optPBE-vdW run on orthorhombic Ba1 Ca1 P2 Zn1 (No. 36) finished: calculated E_gap = 0.73 eV
BEEF-vdW run on hexagonal Pd2 Sb1 Zr1 (No. 194) finished: calculated E_gap = 0.00 eV
DFT (r2SCAN) run on MnCo4Ni8 (C2/m), (100) surface, 11.7 Å film finished: work function φ = 4.33 eV
DFT-PBEsol run on trigonal Cr1 Mo2 N4 W1 (No. 156) finished: N(E) within ~0.4 eV of E_F = 0.491 states/eV per atom, Voigt–Reuss–Hill shear modulus = 235.1 GPa, Young's modulus (Voigt–Reuss–Hill average) = 585.2 GPa, single-crystal elastic constant C11 = 665.5 GPa, single-crystal elastic constant C12 = 214.3 GPa, single-crystal elastic constant C13 = 218.6 GPa
OFR2 run on trigonal Mo1 N1 (No. 156), Sc dopant on a Mo site, 1 in 18 (remark: doubtful: it includes the strain energy of another functional's geometry) finished: ΔE_sub = -3.49 eV
DFT-PBEsol run on hexagonal Mg2 Ni3 P1(101̄0) slab (No. 194), 4.2 Å film finished: work function φ = 4.07 eV
SOGGA11 run on Sc3ZrGe2C2 (P3m1), Mg substituting for Sc (site 1 of 3), 1 in 12 (remark: doubtful: it includes the strain energy of another functional's geometry) finished: ΔE_sub = 1.91 eV
MS2 run on TiPdNiSn (F-43m), neutral Ni-on-Pd antisite, 32-atom cell finished: N(E) within ~0.4 eV of E_F = 0.597 states/eV per atom
hybrid DFT (HSE06) run on tetragonal Ge1 Si1 Zr4 (No. 124) (remark: doubtful: it includes the strain energy of another functional's geometry) finished: E_f = -0.86 eV per atom
hybrid DFT (HSE06) run on rhombohedral In1 Pd2 Sr1 (No. 166) finished: N(E) within ~0.2 eV of E_F = 0.416 states/eV per atom
DFT-PBEsol run on monoclinic Al3 As5 Ga2(010) slab (No. 8), 8.0 Å film finished: calculated E_g^dir = 1.233 eV
DFT-PBEsol run on rhombohedral Fe2 La3 O14 Sb3 (No. 166) finished: calculated E_gap = 0.00 eV
hybrid DFT (HSE06) run on tetragonal Ce1 Ge2 Rh2(100) slab (No. 139), 4.1 Å film (remark: doubtful) finished: magnetization M = 0.19 Bohr magnetons per atom
DFT-PBEsol run on orthorhombic Ge1 Pt1 Si1 Ti2 (No. 26) finished: K_0 = 172 GPa
DFT (LDA) run on orthorhombic Au2 P1 Rb1 Se4(010) slab (No. 23), 16.0 Å film (remark: doubtful: it includes the strain energy of another functional's geometry) finished: E_surf = 0.16 J/m^2
DFT (r2SCAN) run on orthorhombic Ba1 O2 Zn1(100) slab (No. 62), 14.9 Å film finished: E_surf = 1.05 J/m^2
DFT-PBEsol run on monoclinic Bi2 O4 Zn1 (No. 12), Ge dopant on a Bi site, 1 in 8 finished: cell spin magnetic moment = 1 μ_B, maximum spin magnetic moment on a single atom = 0.155 μ_B
hybrid DFT (HSE06) run on monoclinic O9 Pb2 Sr1 Ti3 (No. 6), neutral O-site vacancy (site 6 of 9), 30-atom cell, from the pure elements (remark: doubtful: it includes the strain energy of another functional's geometry) finished: defect formation energy = 5.22 eV
DFT (LDA) run on CaCuO2 (P4/mmm) finished: mean atomic volume = 11.1 Å3/atom
DFT (r2SCAN) run on Fe2Ni7 (P-31m), (0001) surface, 12.0 Å film finished: N(E) within ~0.2 eV of E_F = 0.857 states/eV per atom, spin polarization around the Fermi energy = -67.21 %, maximum spin magnetic moment on a single atom = 3.027 μ_B
DFT-PBEsol run on cotunnite-type SnCl2 (Pnma), Au substituting for Sn, 1 in 8 (remark: doubtful: it includes the strain energy of another functional's geometry) finished: ΔE_sub = 3.22 eV
PET-OMat-S (machine-learned potential) run on AuAg5Zn6 (Cmmm) finished: mean atomic volume = 16.2 Å3/atom
hybrid DFT (HSE06) run on monoclinic Ca1 Ge2 Mn1 O7 (No. 5), vanadium dopant on a Ge site, 1 in 6 finished: ΔE_sub = -3.94 eV
DFT (LDA) run on tetragonal Ca1 Ga5 Pt1 (No. 123), Zn dopant on a Ga site (12-fold site), 1 in 20 finished: N(E) within ~0.4 eV of E_F = 0.306 states/eV per atom
HSEsol run on rhombohedral In1 O3 Sb1 (No. 148) finished: calculated E_gap = 4.12 eV
PBEsol+SOC run on hexagonal Co3 Ge1 Sc1 U1 (No. 186) finished: N(E) within ~0.4 eV of E_F = 1.178 states/eV per atom, U₂Co₃Ge–Sc₂Co₃Ge mixing energy (P63/mmc endmembers as reference) = 45.09 meV per atom
DFT (LDA) run on TaNbCo2 (P21/m), (010) surface, 3.9 Å film (remark: doubtful: it includes the strain energy of another functional's geometry) finished: E_surf = 2.78 J/m^2
hybrid DFT (HSE06) run on cubic B1 Cs1 H4(001) slab (No. 216), 3.6 Å film finished: calculated E_gap = 6.27 eV
hybrid DFT (HSE06) run on Na2SO3 (P-3), neutral S vacancy, 36-atom cell, from the pure elements (remark: doubtful: it includes the strain energy of another functional's geometry) finished: defect formation energy = 10.75 eV
HISS run on trigonal Sn2 Sr1 Te3(112̄0) slab (No. 164), 11.3 Å film finished: E_vac − E_VBM = 4.36 eV
DFT (r2SCAN) run on MnNi2O4 (Fd-3m) finished: calculated E_gap = 0.00 eV
hybrid DFT (HSE06) run on Zn2Ge2SbP3 (C2) finished: mean atomic volume = 22.0 Å3/atom